Computed values

Q: What does r2SCAN meta-GGA give for half-Heusler FeZrTe?
A: The C11 is 301 GPa, the C12 is 70.9 GPa and the C44 is 64.9 GPa.

Task: estimate the r2SCAN meta-GGA result for CaAsN [P21/m].
Answer: D(EF) 0.020 per eV per atom

Q: What does r2SCAN meta-GGA give for Ag3Zn4Ga2 [No. 156]?
A: The E_f is 0.03 eV per atom.

Q: What does r2SCAN meta-GGA give for ZrTiO4 [No. 18]?
A: The C44 is 74.6 GPa, the C55 is 83.1 GPa and the C66 is 114 GPa.